Computed values

formula; system; method; remark; E(adsorbed products) − E(separated reactants) [eV]
clean Ru(0001); "reaction Ru(chd)(CO)3 → Ru(chd)(CO)3* (between the inhibitors; Ru(chd)(CO)3 = tricarbonyl(1,3-cyclohexadiene)ruthenium) at a full inhibitor layer of butanal (bound by butanal → C4H7O* + ½ H2; 3.8 per nm²), less one molecule per cell,, surface cell area 1.57 nm²"; rev-vdW-DF2//r2SCAN+rVV10; "not checked against measurements; the inhibitors move aside, over an unknown barrier"; -2.67